Simulation summary

formula  case  theory  remark  result
the aqueous oxidation of the Ge-Ge bond of Ge(OH)2F-GeH3 (a cluster model of germanium) by peracetic acid  3 further explicit waters, etchant at 1 mol/L, multistep oxidation  ωB97M-V/C-PCM//B3LYP-D4  this method missed its lab check; probably too high, as this functional overestimates saddles with a long O-O bond  Gibbs energy of the third transition state relative to the separated reactants (Ge-O forms, Ge-Ge breaks and O-O breaks, 25 °C) 100.8 kJ/mol
Si nitride Si-N scission by H3PO4 (Si(NH2)3-NH2 cluster, aqueous phase)  microsolvated by 4 extra waters, 1 mol/L etchant, associative route  r2SCAN-D4/SMD//B3LYP-D4  this method missed its lab check; in ωB97M-V/SMD it lies below a neighboring minimum, so is no barrier from that side  Gibbs energy of the third transition state relative to the separated reactants (H transfer, 25 °C) -89.3 kJ/mol
H2C2O4-mediated scission of the Sn–O bond of the SnO2 cluster model Sn(OH)3-OSn(OH)3 in water  3 added explicit waters, c(etchant) = 1 mol/L, via initial addition of the new group to the metal  LC-ωPBE-D3(BJ)/SMD//B3LYP-D4  this method missed its lab check; no saddle was found, so a constrained structure stands in for it; includes the metal's uptake of water; the metal may hold too few waters; forms with a further bridge, which can be much lower, were left out  Gibbs energy of the third transition state relative to the separated reactants (Sn-O breaks, 25 °C) -93.7 kJ/mol
Si–Si bond scission in SiF3-Si(SiH3)2GeH3 (SiGe cluster model) by aqueous F⁻  microsolvated by 3 extra waters, 1 mol/L etchant, associative route  LC-ωPBE-D3(BJ)/SMD//B3LYP-D4  this method missed its lab check; the vibrations don't confirm a saddle  Gibbs energy of the third transition state relative to the separated reactants (Si-Si breaks, 25 °C) 44.4 kJ/mol
aqueous-phase scission of the gallium–arsenic bond in Ga(OH)2(H2O)-AsH2 (a molecular model for GaAs) by HF  6 added explicit waters, c(etchant) = 1 mol/L, via initial addition of the new group to the metal  ωB97M-V/C-PCM//B3LYP-D4  this method missed its lab check; in ωB97M-V/SMD it lies below a neighboring minimum, so is no barrier from that side; includes the metal's uptake of water; the metal may hold too few waters  Gibbs energy of the third transition state relative to the separated reactants (Ga-As breaks, 25 °C) -3.4 kJ/mol
aqueous Si-Ge scission with the HF/H3O⁺ pair as the etchant (SiH(OH)2-GeH3 cluster for SiGe)  reactants plus 3 explicit H2O, preformed etchant complex conc. 1 M, associative mechanism  PBE0-D3(BJ)/SMD//B3LYP-D4  this method missed its lab check; in ωB97M-V/SMD it lies below a neighboring minimum, so is no barrier from that side  Gibbs energy of the third transition state relative to the separated reactants (2 H transfers, 25 °C) 52.8 kJ/mol
aqueous-phase scission of the silicon–germanium bond in SiH2(GeH3)-GeH3 (a molecular model for SiGe) by HF  microsolvated by 6 extra waters, 1 mol/L etchant, associative route  r2SCAN-D4/SMD//B3LYP-D4  this method missed its lab check; in ωB97M-V/SMD it lies below a neighboring minimum, so is no barrier from that side  Gibbs energy of the third transition state relative to the separated reactants (H transfer, 25 °C) 85.7 kJ/mol
aqueous-phase scission of the germanium–oxygen bond in Ge(OGeH3)2(OH)-OGeH3 (a molecular model for GeO2) by HF  microsolvated by 3 extra waters, 1 mol/L etchant, associative route  PBE0-D3(BJ)/SMD//B3LYP-D4  this method missed its lab check  Gibbs energy of the third transition state relative to the separated reactants (Ge-O breaks, 25 °C) 32.0 kJ/mol; Gibbs energy of the product complex relative to the separated reactants (25 °C) 21.2 kJ/mol
reaction of the SiGe model cluster SiH(OH)2-GeH3 with HF2⁻ and NH4⁺ in water that breaks the Si–Ge bond  reactants plus 3 explicit H2O, preformed etchant complex conc. 1 M, associative mechanism  LC-ωPBE-D3(BJ)/SMD//B3LYP-D4  this method missed its lab check; in ωB97M-V/SMD it lies below a neighboring minimum, so is no barrier from that side  Gibbs energy of the third transition state relative to the separated reactants (H transfer, 25 °C) 35.3 kJ/mol
the aqueous cleavage of the Si-N bond of Si(NHSiH3)2F-NHSiH3 (a cluster model of silicon nitride) by water (helped by acetic acid)  3 further explicit waters, etchant at 1 mol/L, associative path  PBE0-D3(BJ)/SMD//B3LYP-D4  this method missed its lab check; in ωB97M-V/SMD it lies below a neighboring minimum, so is no barrier from that side  Gibbs energy of the third transition state relative to the separated reactants (H transfer, 25 °C) 21.1 kJ/mol
the aqueous cleavage of the Si-O bond of Si(OSiH3)(OH)2-OH (a cluster model of SiO2) by two HF  3 further explicit waters, etchant at 1 mol/L, its parts already together, associative path  PBE0-D3(BJ)/SMD//B3LYP-D4  this method missed its lab check  Gibbs energy of the third transition state relative to the separated reactants (Si-O breaks and H transfer, 25 °C) 36.9 kJ/mol; Gibbs energy of the product complex relative to the separated reactants (25 °C) -4.9 kJ/mol
the aqueous cleavage of the Si-N bond of SiF3-NHSiF3 (a cluster model of silicon nitride) by HF  3 further explicit waters, etchant at 1 mol/L, associative path  PBE0-D3(BJ)/SMD//B3LYP-D4  this method missed its lab check; in ωB97M-V/SMD it lies below a neighboring minimum, so is no barrier from that side  Gibbs energy of the third transition state relative to the separated reactants (H transfer, 25 °C) 8.1 kJ/mol
the aqueous cleavage of the Si-O bond of Si-OH at a corner of the cage Si4O6, whose other corners bear H (a cluster model of SiO2) by water (helped by H3PO4)  3 further explicit waters, etchant at 1 mol/L, associative path  PBE0-D3(BJ)/SMD//B3LYP-D4  this method missed its lab check; in ωB97M-V/SMD it lies below a neighboring minimum, so is no barrier from that side  Gibbs energy of the third transition state relative to the separated reactants (2 H transfers, 25 °C) 42.0 kJ/mol
aqueous-phase scission of the silicon–oxygen bond in SiF3-OSi(OH)3 (a molecular model for SiO2) by the F⁻ ion  microsolvated by 6 extra waters, 1 mol/L etchant, associative route  PBE0-D3(BJ)/SMD//B3LYP-D4  this method missed its lab check; in ωB97M-V/SMD it lies below a neighboring minimum, so is no barrier from that side  Gibbs energy of the third transition state relative to the separated reactants (H transfer, 25 °C) -25.7 kJ/mol; Gibbs energy of the fourth transition state relative to the separated reactants (H transfer, 25 °C) -22.1 kJ/mol
aqueous-phase scission of the aluminum–phosphorus bond in AlCl2(H2O)-PH2 (a molecular model for AlP) by HF  3 added explicit waters, c(etchant) = 1 mol/L, via initial addition of the new group to the metal  DLPNO-CCSD(T)/CBS//B3LYP-D4 plus ωB97M-V/SMD solvation  this method missed its lab check; in ωB97M-V/SMD it lies below a neighboring minimum, so is no barrier from that side; includes the metal's uptake of water; the metal may hold too few waters  Gibbs energy of the third transition state relative to the separated reactants (Al-P breaks, 25 °C) -98.6 kJ/mol
bond-breaking attack by aqueous HF, with H3O⁺ present, on the Zr–O bond of the Zr-silicate model cluster Zr(OSiH3)2(OH)–OSiH3  microsolvated by 3 additional H2O, c(preassociated etchant) = 1 mol/L, entering ligand first adds to the metal center  PBE0-D3(BJ)/SMD//B3LYP-D4  this method missed its lab check; includes the metal's uptake of water; the metal may hold too few waters; forms with a further bridge, which can be much lower, were left out  Gibbs energy of the third transition state relative to the separated reactants (Zr-O breaks, 25 °C) -38.1 kJ/mol; Gibbs energy of the product complex relative to the separated reactants (25 °C) -55.4 kJ/mol
SiH3-SiH3 + F⁻ in water, Si-Si bond cleavage (cluster model of silicon)  cluster-continuum, 1 added explicit waters, etchant at 1 M, addition–elimination via an adduct  ωB97M-V/SMD//B3LYP-D4  this method missed its lab check; no saddle was found, so a constrained structure stands in for it; with so few waters the separated reactants lie too high, so the etchant seems too reactive  Gibbs energy of the third transition state relative to the separated reactants (Si-O forms, 25 °C) 45.3 kJ/mol
aqueous-phase scission of the indium–arsenic bond in In(OH)2(H2O)-AsH2 (a molecular model for InAs) by HCl  microsolvated by 3 additional H2O, c(preassociated etchant) = 1 mol/L, entering ligand first adds to the metal center  ωB97M-V/C-PCM//B3LYP-D4  this method missed its lab check; in ωB97M-V/SMD it lies below a neighboring minimum, so is no barrier from that side; includes the metal's uptake of water; the metal may hold too few waters  Gibbs energy of the third transition state relative to the separated reactants (In-As breaks, 25 °C) -39.4 kJ/mol
the aqueous cleavage of the Zr-N bond of Zr(OH)3-NHZr(OH)3 (a cluster model of the oxidised surface of a nitride of Zr) by H2O2 (keeping its O-O bond)  3 further explicit waters, etchant at 1 mol/L, a path on which the metal first binds the new group  ωB97M-V/SMD//B3LYP-D4  this method missed its lab check; in ωB97M-V/SMD it lies below a neighboring minimum, so is no barrier from that side; includes the metal's uptake of water; the metal may hold too few waters; forms with a further bridge, which can be much lower, were left out  Gibbs energy of the third transition state relative to the separated reactants (H transfer, 25 °C) -160.6 kJ/mol
aqueous-phase scission of the gallium–phosphorus bond in Ga(OH)2(H2O)-PH2 (a molecular model for GaP) by H3PO4  2 added explicit waters, c(etchant) = 1 mol/L, via initial addition of the new group to the metal  r2SCAN-D4/SMD//B3LYP-D4  this method missed its lab check; in ωB97M-V/SMD it lies below a neighboring minimum, so is no barrier from that side; includes the metal's uptake of water; the metal may hold too few waters  Gibbs energy of the third transition state relative to the separated reactants (Ga-P breaks, 25 °C) -29.0 kJ/mol
the aqueous cleavage of the Si-O bond of SiF3-OSi(OH)3 (a cluster model of SiO2) by HF  4 further explicit waters, etchant at 1 mol/L, associative path  ωB97M-V/C-PCM//B3LYP-D4  this method missed its lab check; in ωB97M-V/SMD it lies below a neighboring minimum, so is no barrier from that side  Gibbs energy of the third transition state relative to the separated reactants (H transfer, 25 °C) 8.8 kJ/mol
silicon nitride Si-N scission by HF2⁻ with NH4⁺ (aqueous, cluster model SiF3-NHSiH3)  reactants plus 3 explicit H2O, preformed etchant complex conc. 1 M, associative mechanism  PBE0-D3(BJ)/SMD//B3LYP-D4  this method missed its lab check; in ωB97M-V/SMD it lies below a neighboring minimum, so is no barrier from that side  Gibbs energy of the third transition state relative to the separated reactants (Si-O forms, 25 °C) -1.8 kJ/mol
Si–Si bond scission in SiH(OH)2-SiH3 (Si cluster model) by aqueous F⁻ in the presence of NH4⁺  reactants plus 3 explicit H2O, preformed etchant complex conc. 1 M, associative mechanism  ωB97M-V/SMD//B3LYP-D4  this method missed its lab check; in ωB97M-V/SMD it lies below a neighboring minimum, so is no barrier from that side  Gibbs energy of the third transition state relative to the separated reactants (H transfer, 25 °C) 24.2 kJ/mol
aqueous cleavage of the Si-Sb bond of SiH2(OH)-SbH2 (a cluster model of antimony-doped silicon) by HF2⁻ with NH4⁺  reactants plus 3 explicit H2O, preformed etchant complex conc. 1 M, associative mechanism  ωB97M-V/C-PCM//B3LYP-D4  this method missed its lab check; in ωB97M-V/SMD it lies below a neighboring minimum, so is no barrier from that side  Gibbs energy of the third transition state relative to the separated reactants (H transfer, 25 °C) 19.2 kJ/mol
acid hydrolysis of the Si–O bond in the SiO2 cluster model Si(OH)F2-OSi(OH)3 by aqueous H3O⁺  microsolvated by 3 extra waters, 1 mol/L etchant, associative route  LC-ωPBE-D3(BJ)/SMD//B3LYP-D4  this method missed its lab check; in ωB97M-V/SMD it lies below a neighboring minimum, so is no barrier from that side; probably too high, as the hydronium must stay beside the bond  Gibbs energy of the third transition state relative to the separated reactants (H transfer, 25 °C) 68.9 kJ/mol
the aqueous cleavage of the Si-As bond of SiF3-AsH2 (a cluster model of arsenic-doped silicon) by OH⁻  3 further explicit waters, etchant at 1 mol/L, associative path  ωB97M-V/SMD//B3LYP-D4  this method missed its lab check; in ωB97M-V/SMD it lies below a neighboring minimum, so is no barrier from that side  Gibbs energy of the third transition state relative to the separated reactants (H transfer, 25 °C) -28.6 kJ/mol; Gibbs energy of the fourth transition state relative to the separated reactants (H transfer, 25 °C) -20.9 kJ/mol
HF2⁻ attack, with NH4⁺ present, on the B-O bond of the BSG cluster B(OH)F-OSi(OH)3 in water  reactants plus 3 explicit H2O, preformed etchant complex conc. 1 M, associative mechanism  ωB97M-V/C-PCM//B3LYP-D4  this method missed its lab check; no saddle was found, so a constrained structure stands in for it  Gibbs energy of the third transition state relative to the separated reactants (B-O breaks, 25 °C) 28.1 kJ/mol
NH2O⁻ attack on Si(OH)3-H in water leading to Si–H cleavage  microsolvated by 3 extra waters, 1 mol/L etchant, associative route  LC-ωPBE-D3(BJ)/SMD//B3LYP-D4  this method missed its lab check; in ωB97M-V/SMD it lies below a neighboring minimum, so is no barrier from that side  Gibbs energy of the third transition state relative to the separated reactants (H transfer, 25 °C) 17.6 kJ/mol
reaction In(OH)2(H2O)-AsH2 + CH3COOH (aq, In-As cleavage, InAs cluster model)  3 added explicit waters, c(etchant) = 1 mol/L, via initial addition of the new group to the metal  PBE0-D3(BJ)/SMD//B3LYP-D4  this method missed its lab check; includes the metal's uptake of water; the metal may hold too few waters  Gibbs energy of the third transition state relative to the separated reactants (In-As breaks, 25 °C) 28.2 kJ/mol
aqueous Si-Si cleavage reaction between HF and the SiF3-SiH(SiH3)2 cluster model of silicon  microsolvated by 3 extra waters, 1 mol/L etchant, associative route  ωB97M-V/C-PCM//B3LYP-D4  this method missed its lab check; no saddle was found, so a constrained structure stands in for it  Gibbs energy of the third transition state relative to the separated reactants (Si-O forms and 2 H transfers, 25 °C) 95.1 kJ/mol
the aqueous cleavage of the Si-O bond of SiF3-OSi(OH)3 (a cluster model of SiO2) by HF2⁻  6 further explicit waters, etchant at 1 mol/L, associative path  PBE0-D3(BJ)/SMD//B3LYP-D4  this method missed its lab check; in ωB97M-V/SMD it lies below a neighboring minimum, so is no barrier from that side  Gibbs energy of the third transition state relative to the separated reactants (H transfer, 25 °C) -35.5 kJ/mol